- Zr2Mo2Si (P-1, No. 2): DFT (r2SCAN) calculated Eg 0.0 eV
- LaMgGaTe4 (Pnma, No. 62): r2SCAN+rVV10 net magnetic moment μ 0.0 μ_B/atom
- ZrV2S5 (P2_1/m, No. 11): r2SCAN+rVV10 (remark: the magnetic order is undecided) maximum magnetic moment on an individual atom 1.94 μB, Js 0.30 T, absolute spin polarisation at the Fermi level 100 %, lowest energy among non-FM spin configurations, referenced to FM 0.0 meV per magnetic atom
- SrTaSO7 (P-1, No. 2): DFT (r2SCAN) maximum magnetic moment on an individual atom 0.61 μB, Js 0.00 T, lowest energy among non-FM spin configurations, referenced to FM -2 meV per magnetic atom
- Cu3Zn2O5 (P-4m2, No. 115): DFT (r2SCAN) formation energy -1.1 eV/atom
- Sc3CoAs2 (Pnma), (100) surface, no spin: DFT (r2SCAN) surface energy σ 1.4 J/m2
- Na7AgPd4Te8 (Pmn2_1, No. 31): DFT (r2SCAN) net magnetic moment μ 0.0 μ_B/atom
- Be2AsP3 (Imm2, No. 44): DFT (r2SCAN) V/N 16 Å³ per atom
- Ca4Nd4Cu3Al2O16 (I4/mmm): r2SCAN linear response, Monte Carlo linear-response Néel temperature TN 296 K
- ScInSe3 (R3m, No. 160): r2SCAN+rVV10 theoretical density 4.98 g/cm³, energy relative to the most stable decomposition products 23 meV per atom, atomisation energy per atom 4.30 eV/atom
- Li5NbO4 (P1): DFT (r2SCAN) V/N 9 Å³ per atom
- MgAl2SiO6 (C2/m): DFT (r2SCAN) V/N 9 Å³ per atom
- TiNbAs2 (P2_1/m, No. 11), (101) face: DFT (r2SCAN) surface energy σ 1.3 J/m2
- MgW3O8 (P2/m, No. 10): r2SCAN+U (remark: the magnetic order is undecided) net magnetic moment μ 0.3 μ_B/atom
- Ni2FeF7 (P2_1/c, No. 14): r2SCAN+U formation energy -2.4 eV/atom
- WNiP (P-62m, No. 189): DFT-PBEsol formation energy -0.5 eV/atom
- Rb5ZnGeBr3 (P-62m, No. 189): DFT (r2SCAN) calculated direct gap Eg^dir 0.25 eV
- Co9Ge (R32): DFT (r2SCAN) maximum magnetic moment on an individual atom 1.97 μB, Js 1.63 T, absolute spin polarisation at the Fermi level 63 %, lowest energy among non-FM spin configurations, referenced to FM 116 meV per magnetic atom
- TaGa2Ge2 (C2): DFT (r2SCAN) net magnetic moment μ 0.0 μ_B/atom
- Tl2S (P-3m1), (01-13) surface: r2SCAN+rVV10 surface energy σ 0.2 J/m2
- Ti3VNi2 (Fd-3m, No. 227): DFT (r2SCAN) V/N 14 Å³ per atom
- MnFeCo (Cmcm, No. 63): DFT (r2SCAN) net magnetic moment μ 2.7 μ_B/atom
- SrTh2H6 (P-3m1, No. 164): derived from the RPA on the volume (on r2SCAN's orbitals) RPA mass density 7.33 g/cm³
- PON (C2, No. 5): DFT (r2SCAN) net magnetic moment μ 0.0 μ_B/atom
- Zn2Nb2Se5 (P2_1/c, No. 14): r2SCAN+rVV10 theoretical density 6.06 g/cm³, energy relative to the most stable decomposition products 85 meV per atom, atomisation energy per atom 4.24 eV/atom
- K2LiCrH6 (P-3m1, No. 164): hybrid DFT (HSE06) calculated direct gap Eg^dir 4.76 eV
- Ni9Ge (P4/mmm, No. 123): DFT (r2SCAN) (remark: the magnetic order is undecided) maximum magnetic moment on an individual atom 0.85 μB, Js 0.51 T, absolute spin polarisation at the Fermi level 67 %, lowest energy among non-FM spin configurations, referenced to FM 0.0 meV per magnetic atom
- Nb4Ge3 (P2/m): DFT (r2SCAN) theoretical density 8.41 g/cm³, energy relative to the most stable decomposition products 22 meV per atom, atomisation energy per atom 5.83 eV/atom, D(EF) 0.42 per eV per atom
- YSnRuO6 (P-31c, No. 163): DFT (r2SCAN) V/N 13 Å³ per atom
- TiV2N3 (Immm, No. 71), double counting: following, bands: r2scan, kelvin: 600: r2SCAN+DMFT at 600 K, paramagnetic charge gap of the paramagnetic DMFT solution 0.0 eV
- SnGe2Sb (Imma, No. 74): DFT (r2SCAN) net magnetic moment μ 0.0 μ_B/atom
- ZrNbFe2Co2Ga2 (P-4m2, No. 115): r2SCAN+rVV10 maximum magnetic moment on an individual atom 1.76 μB, Js 0.00 T, absolute spin polarisation at the Fermi level 0.00 %, lowest energy among non-FM spin configurations, referenced to FM -122 meV per magnetic atom